r²SCAN gives α-ThSi2-type lanthanum disilicide (#141) (face: (0 0 1), rich: Si) an E_surf of the energetically preferred (001) termination in the Si-rich limit of 0.83 J/m2 and a work function of the most stable (001) termination in the Si-rich limit of 3.75 eV.